formula  space group  measured  theory  remark  formation energy per atom [eV/atom]
tetragonal Ru9MoNb2  P4/mmm  -  PET-OMat-S (machine-learned potential)  -  -0.07
tetragonal SnPb4Se5  I4/mmm  -  DFT-PBE  -  -0.55
monoclinic ordered Cd0.75Hg0.25Te0.5Se0.5  Pm  -  PET-OMAD-S (machine-learned potential)  -  -0.38
monoclinic TiSi3O8  C2  -  SevenNet-l3i5 (machine-learned potential)  -  -2.84
orthorhombic ordered Sn0.5Si0.5O2  Cmmm  -  DFT (r2SCAN)  -  -2.23
tetragonal PbAl2BaO6  P4/mmm  -  DFT-PBEsol  -  -2.27
tetragonal ordered Sn0.2Si0.8C  I-4  -  PET-OMat-S (machine-learned potential)  -  -0.03
orthorhombic ordered In0.25Ga0.25Al0.5P  Pmm2  -  DFT-PBEsol  -  -0.43
rhombohedral CdS (cadmium(II) sulfide)  R3m  CdS (ZnS type): formation enthalpy -162 kJ/mol, or -0.84 eV/atom  PET-MAD-S 1.6 (machine-learned potential)  -  -0.83
Laves phase Bi2Cs  -  -  rSCAN  doubtful: it includes the strain energy of another functional's geometry  -0.32
sillimanite (Al2SiO5)  -  formation enthalpy -2586.1 kJ/mol (sillimanite, 298 K, assessed for consistency with phase equilibria)  DFT-PBE  -  -2.91
tetragonal AuSmSi  P4/nmm  -  DFT-PBE  -  -0.55
monoclinic ZnMg5Se6  C2/m  -  DFT (LDA)  -  -1.07
trigonal Ge2Al2O5  P-3m1  -  rVV10  -  -1.92
hexagonal InHfZrC  P-6m2  -  LAK  doubtful: it includes the strain energy of another functional's geometry  -0.78
Ga4AlIn3P8  R3m  -  MACE-MPA-0 (machine-learned potential)  -  -0.35
trigonal ReMo2HfS8  P3m1  -  DFT (r2SCAN)  doubtful: it includes the strain energy of another functional's geometry  -0.91
L12 Ag3Mg  -  -  DFT-PBEsol  -  -0.17
rhombohedral ordered HgS0.5Se0.5  R-3m  -  DFT-PBE  doubtful  -0.04
Bi-2212 (Cu2CaSr2Bi2O8)  I4/mmm  -  DFT (LDA)  -  -2.11
LaPd2Sb2  P4/nmm  -  DFT-PBEsol  doubtful: it includes the strain energy of another functional's geometry  -0.91
PbSnS2  Imma  -  MACE-MPA-0 (machine-learned potential)  -  -0.47
Sn3SSe2  Immm  -  PET-MAD-S 1.6 (machine-learned potential)  -  -0.42
BaTiO2S  P4/mmm  -  DFT-PBEsol  -  -2.45